At the r²SCAN level, diffusion of interstitial Zn in NbSi2 (space group P6222) (remark: not checked against measurements) shows a migration energy along [100] of 0.79 eV, a migration energy for three-dimensional diffusion of 1.18 eV and a solution energy at the highest saddle point, relative to bulk Zn of 4.03 eV.

According to r2SCAN+rVV10, a Si atom (in SiH; bonded to H, and to 3 O of the surface) of the adsorbed product of the step O-H* + (O)2SiHCl* → (O)3SiH* + HCl (earlier: SiHCl3 binds at O-H and loses Cl as HCl, then the grafted group loses Cl as HCl to another O-H) on hydroxylated α-Al2O3(0001) termination with 15.3 μ-OH/nm² (adsorbate coverage of 0.73 per nm²) (remark: the product may have lower forms) has an internuclear distance of the silicon-hydrogen bond of 1.47 Å, a minimum adsorbate–substrate bond length d(Si–O) of 1.60 Å, a maximum Si–O bond distance to the substrate of 1.67 Å and a z − z(top heavy atom of the adsorbate-free surface) of 0.7 Å.

At the RPBE ΔSCF on r2SCAN+rVV10 geometries level, a surface W atom (bonded to 10 W, and to Cl and Ti of the adsorbate; 0.1 Å above the adsorbate-free surface's top heavy atom; one of 3 alike) beside the adsorbed product of the step TiCl4 → TiCl3* + Cl* on bare W(110) (coverage 0.88 per nm²) (remark: its lab check passed, but had no case like this; the product may have lower forms) shows a W 4f7/2 binding energy (referenced to the Fermi level, calibrated to one measured line) of 31.30 eV and a W 4f7/2 relative binding energy (substrate line set to zero) of -0.09 eV.

At the r²SCAN level, Sr on Zr's site in monoclinic ZrO2 (space group P21/c) (net spin 2 μB at charge +2 and 1 μB at charge +1, in a metastable form at charge +1) (remark: the same atoms are lower as another defect; one charge would lose its carrier to a band; the host also self-traps holes; from an extrapolated curve; such barriers missed their lab check, and real ones can be far lower) shows a classical hole capture barrier at charge +1 from the configuration coordinate diagram of 0.22 eV and an activation barrier for capture of a hole at charge +1, Marcus model of 0.23 eV.

According to HSE06 ΔSCF on r2SCAN geometries, a complex of Si at the Hf position and Lu at the Hf position in monoclinic HfO2 (charge -1, atom: Si with 4 O at 1.63 to 1.71 Å, part of the defect) (remark: such values missed their lab check; the frozen core may make Si's shifts 10 to 20% too large) has a Si 2p core-level binding energy shift relative to substitutional Si on the Hf site in charge state 0 of -0.36 eV.

At the r2SCAN+rVV10 with HSE06 band edges level, Y at the Sb position in BiSbTe3 (space group P2/m) (ordered alloy, at the chemical-potential limit that minimizes the defect formation energy, μ_Y = -4.07 eV and μ_Sb = -0.18 eV referenced to the elements) (remark: an unsure finite-size correction; not checked against measurements) shows a ΔE_f(q = 0) with the Fermi energy at the VBM of 0.23 eV and a formation energy with the Fermi level at midgap of 0.23 eV.

According to B3LYP-D4/C-PCM, the second transition state in the aqueous oxidation of the Si-Si bond of SiH2(NH2)-SiH3 (a cluster model of silicon-rich nitride) by H2O2 (3 further explicit waters, etchant at 1 mol/L, multistep oxidation; at this point: Si-O forms and Si-O breaks) has a silicon–silicon separation along the bond to the leaving group of 2.338 Å, a magnitude of the imaginary wavenumber of 58 cm^-1, a length of the partially formed Si-O bond of 2.990 Å and an attack angle relative to the bond to the leaving group of 47 degrees.

At the HSE06 level, V_O in a-In-Sn-Zn-O (In:Sn:Zn = 3:1:2) (site mean) (remark: a learned potential made the glass; not checked against measurements; the RPA puts such levels lower in energy; some of its traps are shallow in r2SCAN, and may ionise in a larger cell; leaves out sites that trap nothing; at some sites another trap is over 1 eV lower) shows a (+2/0) transition level below the conduction band of -0.51 eV, a (+2/0) charge transition level below the conduction band minimum, after any downhill hop in each charge state of -0.58 eV and an E_C − ε(+2/0), both charge states at one site of -0.21 eV.

According to r2SCAN+rVV10, the band of the O-H stretch of OH bonded to Si (the higher in wavenumber of 2 such; one mode per cell) at the reacting site after the step Y-O-H* + HfCl4 → Y-O-HfCl3* + HCl (earlier: YCp3 binds at O-H and loses Cp as CpH, then H2O replaces the grafted group's Cp with OH, releasing CpH (twice)) on low-cristobalite SiO2(101) (single-silanol coverage: 4.9 nm⁻²) (supercell cross-section 1.6 nm²) (remark: one OH had gained or lost an atom beforehand, which the equation doesn't show; the product may have lower forms) has an average interatomic distance in the bonds that stretch of 0.959 Å and a longitudinal interatomic force constant (Cartesian IFC) of the bond of 50.7 eV/Å².

At the binary-encounter-Bethe (BEB) theory on G0W0 levels//ωB97X-D3(BJ) level, gaseous AsMe2 (name: dimethylarsenic) (remark: not checked against measurements) shows a total electron-impact ionization cross section at 70 eV of 10.9 Å², a total electron-impact ionization cross section at 100 eV of 10.3 Å², a total electron-impact ionization cross section at 200 eV of 7.76 Å², a total electron-impact ionization cross section at 500 eV of 4.38 Å² and a total electron-impact ionization cross section at 1000 eV of 2.61 Å².

According to HSE06 on r2SCAN geometries, a recoiling Sb atom in Sb2Te3 (tetradymite structure, bonded to 6 Te, 140-atom cell at 0 K, at r2SCAN+rVV10's lattice, kicked about 3° off [11-20], 43° from pointing at a bonded neighbour, on a line that passes 0.2 Å from the Sb atom 4.3 Å ahead, one trajectory after a recoil of 7.57 eV) (remark: not checked against measurements) has an excess energy of the relaxed damaged cell over the undamaged cell of 2.06 eV.

According to r2SCAN molecular dynamics, the recoil ejection of Sr from the surface of bare tetragonal SrTiO3(001), SrO-ended (T = 0 K, cell area A = 1.21 nm², outward recoil ⊥ surface, Sr bound to 8 substrate O atoms, height −0.19 Å relative to the topmost atom) (remark: not checked against measurements) has a recoil ejection threshold of 11.4 eV and a minimum recoil energy for ejection over the removal energy at frozen geometry of 1.04.

According to PBE0-D3(BJ)//ωB97X-D3(BJ), the gas-phase dissociation LaCp2H → LaCpH + Cp (remark: not checked against measurements) has a D_0 of 4.22 eV.

At the RPBE//rev-vdW-DF2 level, H loss from adsorbed AlH(CH3)2 to give Al(CH3)2* and H* on the Al/Rh termination of RhAl(110) after preadsorption of 7.9 CH3/nm² (cell cross-section 1.01 nm^2) (remark: the surface itself rearranges; the layer rearranges into a higher form than its reference, and a lower one may exist; it binds differently on the clean surface; the clean surface's value is doubtful) shows a TS energy shift, covered minus clean surface, gas-referenced of 2.91 eV.

According to HISS, N_O near the a-Al2O3/a-InGaZnO4 interface (1.8 Å deep in the a-InGaZnO4 layer measured from interface 2, bonded to 2 In and 2 Zn) (remark: one site in one model; the glass itself may hold the carrier; includes a wider rearrangement of the stack; not converged with the cell's size; an unsure charge correction; the same calculation in HSE06 missed its lab check) has a thermodynamic transition level ε(+4/-1) relative to the valence band maximum of amorphous InGaZnO4 of 2.69 eV.

At the CCSD(T)//ωB97X-D3(BJ) level, the gas-phase dissociative electron attachment e⁻ + SeH(OSiMe3) → SeH + OSiMe3⁻ (remark: not checked against measurements) shows a thermodynamic threshold (T = 0 K) of -0.31 eV.

According to optB88-vdW//rev-vdW-DF2, CH2CH(O)CCH* → CHCCH(CH)O* + H* on Ir(100) (remark: not checked against measurements) has a reaction energy at infinite separation of the adsorbed species of -0.11 eV.

At the r²SCAN level, Zn on Hf's site near the interface of amorphous HfO2 on amorphous InGaZn4O7 (2.5 Å into the amorphous HfO2 from interface 1, at a site bonded to 7 O) (remark: one site in one model; a metastable level in HSE06; involves a charge at which the stack's own anions bond to each other; not converged with the cell's size; the same calculation in HSE06 missed its lab check) shows a thermodynamic transition level ε(+2/+1) relative to the valence band maximum of amorphous InGaZn4O7 of 1.17 eV.

At the ωB97M-V/C-PCM//B3LYP-D4 level, the aqueous cleavage of the Si-N bond of Si(NH2)F2-N(SiH3)2 (a cluster model of silicon nitride) by F⁻ (3 further explicit waters, etchant at 1 mol/L, associative path) (remark: this method missed its lab check; the change with temperature is unreliable; probably overstates the barrier, as another protonated group would leave first; ωB97M-V's Si-N barriers are far below those from measured etch rates) shows a log10 of the Eyring rate constant per bond (s⁻¹) at 80 °C and 1 M etchant of 1.8.

According to rev-vdW-DF2, the reaction H2* + Cl* → HCl* + H* on Ru/Si-terminated CsCl-type RuSi(110) precovered with 8.2 Cl per nm² (cell cross-section 0.97 nm^2) (remark: this method missed its lab check on clean surfaces' barriers; the layer has a lower arrangement that the search missed; the surface itself rearranges; the layer rearranges into a higher form than its reference, and a lower one may exist; the search may have missed a lower arrangement of the layer; it binds differently on the clean surface) has a TS energy shift, covered minus clean surface, gas-referenced of 1.07 eV.

According to HISS, K at the Ga position in beta-Ga2O3 (Ga site type: 6 × O at mean 2.00 Å, spin polarization 1 μB at q = +1 and 0 μB at q = 0) (remark: the same atoms are lower as another defect; this method missed its lab check) has a (+1/0) donor level above the valence band of 1.69 eV and a (+1/0) donor level below the conduction band of 3.70 eV.

According to HSE06, an O vacancy with 2 N in place of 2 O beside it near the interface of orthorhombic Hf0.5Zr0.5O2(100) on amorphous SiO2 (depth into orthorhombic Hf0.5Zr0.5O2 from interface 1: 0.7 Å) (remark: one site in one model; involves a charge at which two N have bonded as N2 or its anion; its depth differs with its charge) has a total spin moment in charge state +6 of 0.00 μB.

At the ωB97X-D3(BJ) level, the reactant complex (RC) of the protolysis Al(C2H5)Cl2(g) + HCl(g) → AlCl3(g) + C2H6(g) (S = 0) shows a H–C distance (bond formed in the reaction) of 4.02 Å and a MBO(H–C) for the bond formed during the reaction of 0.00.

According to LDA on PBEsol geometries, randomly placed Sb atoms on Si sites in CoSi2 (space group Fm-3m) (12.1 per 100 lattice sites, or 18% of the Si sites) has a density of states at the Fermi level of 0.29 states/(eV atom).

According to r2SCAN ΔSCF on r2SCAN+rVV10 geometries, a surface F atom (bonded to Al, and to Al of the adsorbate; 0.1 Å below the adsorbate-free surface's top heavy atom; one of 2 alike) beside intact adsorbed AlCl3 on (0001) surface of AlN with three fluorine atoms for every four outermost aluminum atoms (adsorbate coverage of 1.00 per nm²) (remark: its lab check passed, but had no case like this; the slab has an unscreened polarization field; partly dissociated, with a bond stretched by over 18%; the slab's own field lowers the top's lines by roughly 0.55 eV against the substrate's; at best metastable, as a reacted form is lower; a bond of the surface opens) has a binding energy E_b of the fluorine 1s level with respect to the vacuum level of the surface without adsorbates (calibrated to one measured line) of 693.55 eV.

At the PBEsol level, interstitial H at the (114)[1-10] symmetric tilt grain boundary in C11b MoSi2 (one solute atom per 0.81 nm²) (remark: not checked against measurements; the fracture surfaces are metastable) shows a Rice-Wang strengthening energy per solute atom (positive = strengthening, negative = embrittling), solute in its most stable site on either fracture surface of -0.73 eV.

According to PBEsol, Sr/Nb co-doped tetragonal ZrO2 (P42/nmc) with 3.12% Sr and 6.25% Nb on the cation sites (0 GPa, Zr29Nb2SrO64 quasirandom supercell, single configuration) (remark: not checked against measurements) has a smallest pseudocubic lattice constant of 5.085 Å, an intermediate-length cell edge in the pseudocubic setting of 5.085 Å and a maximum pseudocubic lattice parameter of 5.183 Å.

At the r2SCAN+rVV10//rev-vdW-DF2 level, the elementary step MoO2Cl2(ads) + Si(ads) → MoO2Cl(ads) + SiCl(ads) on Si-terminated Mo3Si(110) at a precoverage of 8.9 Si nm⁻² (cell cross-section 1.35 nm^2) (remark: the same calculation in rev-vdW-DF2 missed its lab check on clean surfaces' barriers; an adsorbed state may be short-lived; the surface itself rearranges; the layer rearranges into a higher form than its reference, and a lower one may exist; a lower path, on which other bonds change too, may exist; further bonds break past the saddle) shows an activation barrier with respect to the separately adsorbed reactants of 0.87 eV.

At the HSE06+D3(BJ) level, a V_S–Cl pair near the amorphous Al2O3/1L MoS2 heterointerface (at a depth of 1.5 Å in single-layer MoS2 from interface 1) (remark: one site in one model; a broken-symmetry spin state; not checked against measurements) shows a detachment energy of chlorine as a free atom, with the charge state staying at -1 of 3.02 eV and a detachment energy of chlorine as a free atom, with the charge state staying at -2 of 2.62 eV.

At the r2SCAN+rVV10 on rev-vdW-DF2 geometries level, an ordered monolayer of the phosphonic acid C12H27O3P (R-PO(OH)2 → RPO3* + H2, R = dodecyl) on (111) face of bare platinum (areal density 5 nm⁻², 1-molecule supercell) (remark: this kind of calculation missed its lab check; such changes were mostly too negative) shows a work function shift relative to the uncoated surface of -1.64 eV.

According to RPBE on rescaled r2SCAN geometries, H trapped at a vacancy of Nb in NbB2 (space group P6/mmm) (H in 1-fold B coordination) (remark: not checked against measurements; the real crystal is probably full of vacancies, unlike this ideal one) has an interstitial H–vacancy binding energy without zero-point correction (positive = attractive) of 1.07 eV and a vacancy trap binding energy for the hydrogen interstitial (attraction positive, r2SCAN ZPVE included) of 1.10 eV.

At the r²SCAN level, Mg at the C position in Si2CN4 (space group Aea2) (remark: this charge state isn't settled) shows a QTAIM charge of the Mg atom with the defect in the +3 charge state of 1.75 e, a QTAIM charge of the Mg atom with the defect in the +2 charge state of 1.75 e, a QTAIM charge of the Mg atom with the defect in the +1 charge state of 1.75 e, a QTAIM charge of the Mg atom with the defect in the -1 charge state of 1.72 e and a QTAIM charge of the Mg atom with the defect in the -2 charge state of 1.70 e.